MgNb₆O₁₆ [P1, #1] / r²SCAN / density 5.02 g/cm³ / energy above competing phases 49 meV/atom / cohesive energy 6.59 eV/atom
Na2S7 [Pbcn] / HSE06 / energy of formation -0.41 eV/atom
HfLiMg [P4/nmm, #129] / r²SCAN / net moment 0.00 μB/atom
AlLi₂S₄Sc [C2, #5] / r²SCAN / static permittivity 18.9
In₂Nb₅Zr [P-4m2, #115] / r²SCAN+rVV10 / energy of formation -0.07 eV/atom
wurtzite BeTe [P63mc] / HSE06+D3 / net moment 0.00 μB/atom
Cu₂NiTe₄Zn [I-42m, #121] / r²SCAN+rVV10 / largest atomic moment 0.79 μB / magnetisation 0.00 T / size of the spin polarisation at Fermi level 0.00 % / lead of parallel spins over the best other order -22 meV per magnetic atom
BeBr₂Se₂Zn₂ [P-4m2, #115] / HSE06 / energy of formation -0.95 eV/atom